Compound  Symmetry  Theory  Result  measured
Ca2SnO4 (calcium orthostannate)  Pccn, no. 56  HSE06  calculated Eg 4.77 eV  Ca2SnO4 (Pbam): band gap 5.05 eV
Ba8P5H  I-4, no. 82  r2SCAN+rVV10  nearest-neighbour bond length d(Ba–P) 3.13 Å; nearest-neighbour bond length d(Ba–H) 3.24 Å  -
Mg2HfAl5  I4/mmm, no. 139  r²SCAN  atomic volume 17.7 Å3/atom  -
CaRuIrC2  I-4m2  r²SCAN  Drude plasma energy ħΩ_p 3.89 eV; root mean square (RMS) electron velocity on the Fermi surface 4.54 ×10⁵ m/s; ρλ 16.3 ×10⁻¹⁶ Ω m²; smallest principal plasma frequency 3.67 eV; ħω_p (max) 3.99 eV; resistivity–mean free path product along the best axis 15.5 ×10⁻¹⁶ Ω m²  -
Sr2MgNbO6  Fm-3m, no. 225  r²SCAN  zz component of the Sr electric-field-gradient tensor in its principal axis system 0.00 ×10²¹ V/m²; zz component of the Mg electric-field-gradient tensor in its principal axis system 0.00 ×10²¹ V/m²; zz component of the Nb electric-field-gradient tensor in its principal axis system 0.00 ×10²¹ V/m²; zz component of the O electric-field-gradient tensor in its principal axis system -3.63 ×10²¹ V/m²; asymmetry parameter η of the O EFG tensor 0.00; magnitude of CQ(O) 2.25 MHz  -
Ba3Ag4Au4  Immm, no. 71  r²SCAN  L* (CIELAB colour) 77; a* 0.00; color parameter b* 10; metric chroma C*ab 10  -
AgZn2F6  C2/m, no. 12  r²SCAN  hole mass 17° off [10−1] 1.5 m0; hole effective mass along b 1.7 m0  -
orthorhombic lanthanum cuprate  -  r2SCAN+U  magnetization M 0.00 μB/atom  -
Hf3CuAu2Al3  P-62m, no. 189  r²SCAN  enthalpy of formation -0.55 eV atom⁻¹  -
Ba2TeBr2F  Ibam, no. 72  r2SCAN+rVV10  transport spin polarization Pt -6 %  -
RbSc(SO4)2  P-3m1, no. 164  r2SCAN shifted to the HSE06 gap  long-wavelength refractive index 1.57; high-frequency dielectric constant 2.45; real part of the complex refractive index at 589 nm 1.58; birefringence in the long-wavelength limit 0.007; Δn(589 nm) 0.007; Abbe number 57  RbSc(SO4)2 (phase not stated): refractive index 1.549 (single crystal, at 589 nm, least principal value)
TaMo2B2  P4/mbm, no. 127  r²SCAN  N(EF) including spin-orbit coupling 0.44 per eV per atom  -
La2Cr2Ge2N  C2/m  r²SCAN  mean Bader charge on lanthanum atoms 1.51 e; mean Bader charge on chromium atoms 0.62 e; mean Bader charge on germanium atoms -1.26 e; mean Bader charge on nitrogen atoms -1.74 e  -
K2NaNiF6  I4/mmm, no. 139  r2SCAN+U  magnitude of CQ(Na) 1.51 MHz; highest nuclear quadrupole resonance frequency of sodium 0.754 MHz; zz component of the Ni electric-field-gradient tensor in its principal axis system 16.0 ×10²¹ V/m²; asymmetry parameter η of the Ni EFG tensor 0.00; magnitude of CQ(Ni) 62.5 MHz; highest nuclear quadrupole resonance frequency of nickel 31.3 MHz  -
TaAl4  I4/m  r²SCAN  calculated Eg 0.00 eV  -
ZnMnCr2F8  C2/m  r2SCAN+U  elastic modulus c11 152 GPa; elastic modulus c12 24.6 GPa; elastic modulus c13 82.3 GPa; elastic modulus c22 192 GPa; elastic modulus c23 77.0 GPa; elastic modulus c33 147 GPa  -